DFT results

monoclinic SrGaBrCl2 (P21/m, No. 11) by HSE06 hybrid DFT -> calculated least direct gap 4.50 eV, calculated band gap with spin-orbit coupling 4.23 eV
monoclinic Ca2AlWO6 (P21/c, No. 14) by r²SCAN+U -> elastic constant (C44) 89.6 GPa, elastic constant (C55) 98.4 GPa, elastic constant (C66) 101 GPa, elastic constant (C15) 7.2 GPa, elastic constant (C25) 7.3 GPa, elastic constant (C35) -19.1 GPa
orthorhombic MnFe (Imma, No. 74) by r2SCAN meta-GGA -> nearest neighbours (Mn–Mn) 2.49 Å, nearest neighbours (Fe–Fe) 2.51 Å
monoclinic Ca3CePu2N6 (C2/m, No. 12) by r2SCAN meta-GGA -> energy above hull 0.0 meV/atom, cohesive energy 5.26 eV/atom, density 7.53 g/cm³, formation energy with spin-orbit coupling -1.507 eV/atom
monoclinic TcI3Br (P21/m, No. 11) by r²SCAN+rVV10 shifted to the HSE06 gap -> refractive index at 589 nm (at 37° from a) 3.48, refractive index at 589 nm (at 40° from b) 3.53, refractive index at 589 nm (at 50° from b) 3.80
K2CaHgCl6 (R3) by r²SCAN+rVV10 -> electron mass (in the ab plane) 0.86 m_e, electron mass (along c) 0.71 m_e
orthorhombic CaRu4Si2 (Cmmm, No. 65) by r2SCAN meta-GGA -> volume 15.6 Å³ per atom
cubic K6EuBr8 (Fm-3m, No. 225) by r²SCAN+rVV10 -> energy of formation -2.04 eV per atom
tetragonal KNaOsO4 (I-4, No. 82), 189Os Mössbauer spectroscopy by r2SCAN meta-GGA -> isomer shift against a source of ¹⁸⁹Ir (Os) -3.53 mm/s
monoclinic La6PdCl11 (C2/m, No. 12) by r²SCAN+rVV10 -> effective density of valence states at 300 K 1.4e+20 per cm³, distance to the next valence band of its spin 0.56 eV, distance to the valence top of the other spin 0.48 eV
tetragonal Cr3RuRh4 (I4/mmm, No. 139) by r2SCAN meta-GGA -> resistivity times mean free path along worst axis 16.8 ×10⁻¹⁶ Ω m²
KAgNpBr6 (P-31c) by r²SCAN+U -> electrons per atom (filled shells, K 3p) 6.0, band centre from the valence band top (filled shells, K 3p) -12.64 eV, electrons per atom (filled shells, Ag 4d) 9.9, band centre from the valence band top (filled shells, Ag 4d) -1.80 eV, electrons per atom (filled shells, Np 6d) 2.2, electrons per atom (filled shells, Np 5f) 3.8
hexagonal Y2Au3Zn6 (P-62m, No. 189) by r2SCAN meta-GGA -> nearest neighbours (Zn–Zn) 2.52 Å, nearest neighbours (Au–Zn) 2.54 Å, nearest neighbours (Y–Au) 3.10 Å
La2NpPuN6 (P21/c) by HSE06 hybrid DFT -> calculated least direct gap 2.01 eV
LiCdInSe3 (Cm) by HSE06 hybrid DFT -> calculated band gap 2.04 eV
trigonal Cs2CaMnI6 (P-3m1, No. 164) by r²SCAN+U+rVV10 -> electron density of states mass 1.9 m_e, effective density of conduction states at 300 K 6.5e+19 per cm³, distance to the next conduction band of its spin 0.26 eV, hole mass 1.3 m_e, hole density of states mass 3.1 m_e, effective density of valence states at 300 K 1.4e+20 per cm³
M-YTaO4 by r2SCAN meta-GGA -> gap slope with pressure 1.8 meV/GPa, calculated gap slope with log volume -0.29 eV, calculated least direct gap slope with log volume 0.55 eV, hydrostatic bulk modulus 161 GPa
monoclinic NiGeS3 (C2/m, No. 12) by r²SCAN+rVV10 -> bulk modulus 30 GPa
Sr5Ga2 (Ibam) by r2SCAN meta-GGA -> mean Bader basin volume (Sr) 26.4 Å³, mean Bader basin volume (Ga) 64.0 Å³
orthorhombic La2Fe2S5 (Cmc21, No. 36) by r2SCAN meta-GGA -> bulk over shear modulus 2.29, longitudinal sound speed 5.02 km/s, transverse sound speed 2.64 km/s, mean sound speed 2.95 km/s, Debye temperature 320 K, minimum lattice thermal conductivity 0.76 W/(m K)
orthorhombic Y2TeSe2 (Immm, No. 71) by r²SCAN+rVV10 -> distance to the next valence band 0.10 eV
Th6Mn23-type Lu6Fe23 by r2SCAN meta-GGA -> nearest neighbours (Fe–Fe) 2.44 Å, nearest neighbours (Lu–Fe) 2.88 Å
monoclinic C11H13FO4 (C2, No. 5) by r2SCAN meta-GGA -> r2SCAN gap without the coupling 4.31 eV
monoclinic V5W5Si6 (Cm, No. 8) by r2SCAN meta-GGA -> bulk modulus 245 GPa